Calculated properties

Within DFT-PBEsol, the band of the O-H stretch of weakly hydrogen-bonded OH bonded to Si (one mode per cell) at the reacting site before the step O-MoOCl3* + H2S → O-MoOCl2(SH)* + HCl (earlier: MoOCl4 binds at O-H and loses Cl as HCl) on α-cristobalite SiO2(101) with 4.9 single silanols per nm² (1.6 nm² cell) (remark: not checked against measurements; rough, from few k-points) is found to have an in-plane IR intensity per cell (x + y) of 5.8 km/mol.